Calculated properties

formula  space group  system  functional  remark  result
Ba2TaNbO7  Cm  -  r²SCAN  -  average high-frequency dielectric constant 3.044; isotropically averaged refractive index n(λ → ∞) 1.745
ZnTlInSnP4  I-4  -  r²SCAN  -  m_h* (harmonic average over directions) 0.121 m₀; largest normal-mode wavenumber at the simulation cell's Brillouin-zone center 345.4 cm^-1; excess enthalpy over a mechanical mixture of I-42m ZnIn2SnP4 and I-42m ZnTl2SnP4 0.581 meV/atom
Zn2Pt2IrNiTa2  C222  -0.8% biaxial strain in the (001) plane  GGA-PBEsol  -  density of states N(E) averaged over approximately E_F ± 0.2 eV 0.605 states/eV per atom; energy relative to the unstrained structure 2.465 meV/atom; mean in-plane normal stress in the tension-positive convention -3.486 GPa
TiSiC2  P63mc  -  PET-OMAD-S+D3(BJ) (machine-learned potential)  -  Voigt–Reuss–Hill shear modulus 75.46 GPa; polycrystalline Young's modulus (Hill) 199.6 GPa; single-crystal elastic constant C11 326.7 GPa; single-crystal elastic constant C12 110.7 GPa; single-crystal elastic constant C13 129.2 GPa; single-crystal elastic constant C33 294.0 GPa
Ga3RhY2  Cm  -  GGA-PBEsol  -  electron-phonon resistivity at 300 K 46.2 μΩ-cm
ordered Sn0.5Ge0.5  P3m1  at 1.5 GPa  r²SCAN  without LO-TO splitting  maximum zone-center phonon frequency (no LO-TO splitting) 245 cm^-1
Ga2In2BAs5  I-4m2  +4.5% uniaxial strain along [110], other dimensions held  GGA-PBEsol  -  lowest zone-centre optic mode frequency (negative when imaginary) 43.90 cm^-1
In3NPAs  P3m1  -  LDA  doubtful: it includes the strain energy of another functional's geometry  ΔE_f -0.01 eV/atom